DFT results

ZnSi2O5 (Cmcm), (001) surface, 4.9 Å film by mTASK → theoretical E<sub>g</sub> (direct) 5.262 eV
V<sub>2</sub>ZnHg<sub>3</sub>Ga<sub>2</sub> (Fmmm, orthorhombic) by PET-OMat-S (machine-learned potential) → Hill shear modulus 31.17 GPa, VRH Young's modulus 83.60 GPa, max. Γ phonon freq. (computed cell) 200.2 cm-1, mixing enthalpy with respect to P4/mmm VZn<sub>2</sub>Ga and P4/mmm VHg<sub>2</sub>Ga 30.11 meV per atom, polycrystalline Poisson's ratio ν (Hill average) 0.341, longitudinal acoustic velocity (polycrystalline average) 3.454 km/s
LaYSbO<sub>4</sub>I (I4/mmm, tetragonal) by HSE06 → atomic volume 18 Å^3/atom
FrAsH (C2/m, monoclinic) by PET-MAD-S 1.6 (machine-learned potential) (remark: doubtful: it relaxed to a cell whose proportions differ from the given one's by over 8%; without LO-TO splitting) → highest optical phonon frequency at Γ 2031 cm-1
monoclinic Cu2ZnGeS3Te (Cm) by DD-PBE0+SOC → theoretical widest band gap in the vicinity of the Fermi level 0.779 eV, theoretical HOMO-LUMO gap 0.779 eV
TaNi (P4/mmm, tetragonal), neutral interstitial C (C<sub>i</sub>), 32-site supercell by HSE06 → N(E) within ~0.4 eV of E<sub>F</sub> 0.682 states/eV per atom
VNb<sub>4</sub>O<sub>12</sub> (P1, triclinic) by HISS → theoretical HOMO-LUMO gap 4.242 eV, max. atomic spin moment m<sub>s</sub> 0.821 μ_B
CsO<sub>2</sub>Cl(100) slab (Cmcm, orthorhombic), 16.2 Å thick film by PBEsol → conduction band minimum below the vacuum level 2.4 eV
ZrIr<sub>2</sub>Zn (Fm-3m, cubic) by r²SCAN → N(E) within ~0.2 eV of E<sub>F</sub> 0.099 states/eV per atom
PdCuAl2 (Fm-3m) by HSE12 → N(E) within ~0.4 eV of E<sub>F</sub> 0.157 states/eV per atom
Ba5SnGe2 (Fmmm), Rb substituting for Ba (14-fold site), 1 in 20 by optB88-vdW → N(E) within ~0.4 eV of E<sub>F</sub> 0.697 states/eV per atom
CuSbSnS4 (Imma) by rVV10 → N(E) within ~0.4 eV of E<sub>F</sub> 0.257 states/eV per atom
Mg2CoRhSi (Pmc21) by OFR2 → N(E) within ~0.4 eV of E<sub>F</sub> 0.499 states/eV per atom
Li9NS3 (Pm-3m), neutral He interstitial, 52-atom cell, from the pure elements by PBEsol → ΔE<sub>f</sub> 0.8 eV
SnSi4CGe4 (I-4m2), B substituting for C, 1 in 5 by SOGGA (remark: doubtful: it includes the strain energy of another functional's geometry) → substitution energy E<sub>sub</sub> -1.3 eV
Pd<sub>4</sub>Ni<sub>5</sub> (I4/mmm, tetragonal), neutral Ni vacancy defect (Vac<sub>Ni</sub>) (next to 8 Ni and 4 Pd), Ni-rich limit, 27-atom supercell by PBEsol → ΔE<sub>f</sub> 1.2 eV
BiFeAl2O6 (R3, rhombohedral), neutral vacancy on the Al sublattice (site 2 of 2), 40-atom cell by TASK (remark: not the ground state) → total spin moment per cell 17 μ_B, max. atomic spin moment m<sub>s</sub> 4.203 μ_B
Ta2Ru3 (I4/mmm), neutral Ta vacancy, 25-atom cell by revTPSS (remark: doubtful: the average over energy may be far from the value at the Fermi level itself, and can even change the other way) → N(E) within ~0.4 eV of E<sub>F</sub> 0.706 states/eV per atom
Ag2MnSnS4 (I-42m) by HSE06 → N(E) within ~0.4 eV of E<sub>F</sub> 0.000 states/eV per atom, max. atomic spin moment m<sub>s</sub> 4.491 μ_B
δ-AuSn (P63/mmc), Ga substituting for Au, 12.5% Ga by r²SCAN → N(E) within ~0.4 eV of E<sub>F</sub> 0.371 states/eV per atom
Rh<sub>2</sub>In<sub>2</sub>Sn (P4/mbm, tetragonal) by r2SCAN+SOC (remark: doubtful: it includes the strain energy of another functional's geometry) → ΔH<sub>f</sub> -0.4 eV per atom
copper indium sulfide (CuInS<sub>2</sub>) (R3m, rhombohedral), (11-20)-oriented surface, 7.8 Å thick film by N12-SX → ionisation energy 5.3 eV [measured: CuInS2 (I-42d): ionisation energy = 5.05 eV]
CaCu2O3 (Pmmn) by HSE06 → theoretical band gap 0.0 eV
La<sub>3</sub>YN<sub>4</sub> (Pm-3m, cubic) by PET-OMat-S (machine-learned potential) → atomic volume 18 Å^3/atom
NbNi<sub>8</sub>, (100)-cut slab, thickness ≈ 11 Å, indexed as {110} in the underlying cubic cell, Cu substituted for the outermost Ni by HSEsol → theoretical band gap 0.0 eV
Cd<sub>2</sub>SnGeAs<sub>4</sub> (I-4, tetragonal), neutral Cd vacancy defect (Vac<sub>Cd</sub>) (site 2 of 2), 32-site supercell by r2SCAN+D3(BJ) → theoretical widest band gap in the vicinity of the Fermi level 0.280 eV, theoretical HOMO-LUMO gap 0.000 eV
Pb<sub>5</sub>STe<sub>4</sub> (C2/m, monoclinic) by PBEsol (remark: without LO-TO splitting) → highest optical phonon frequency at Γ 158 cm-1
ZnGa<sub>4</sub>Al<sub>5</sub> (P-1, triclinic) by PBEsol → N(E) within ~0.4 eV of E<sub>F</sub> 0.364 states/eV per atom
Mn<sub>2</sub>Fe<sub>5</sub>Co (P3m1, trigonal) by PBEsol (remark: without LO-TO splitting) → highest optical phonon frequency at Γ 326 cm-1
calcium fluoride (CaF<sub>2</sub>) (P4<sub>2</sub>/mnm, tetragonal) by HSE06 → bulk modulus K 67 GPa [measured: CaF2 (phase not stated): bulk modulus = 89.5 GPa (single crystal, 77.4 K, from single-crystal elastic constants)]
CoCu2 (P-6m2), (11-20) surface, 6.2 Å film by PET-OMat-S (machine-learned potential) → E<sub>surf</sub> 1.9 J m⁻²
Y<sub>8</sub>FeSb<sub>3</sub>Te<sub>2</sub>Se<sub>2</sub> (C2/m, monoclinic) by SevenNet-l3i5 (machine-learned potential) → ΔH<sub>f</sub> -1.2 eV per atom